DFT results

At the Slack's formula on r²SCAN's elastic constants level, CaGa2AlON3 (P63mc) shows a κL (Slack, 300 K) of 17.7 W/(m K).